{"compound": "cubic BaSrHf2O6", "space_group": "Fm-3m, no. 225", "method": "SevenNet-l3i5 (machine-learned potential)", "bulk modulus B0 [GPa]": 161}
{"compound": "rhombohedral WCl6", "space_group": "R-3, no. 148", "system": "[1-100], [11-20] shear strain component = +6.75%", "method": "N12-SX", "calculated min. direct gap [eV]": 2.924}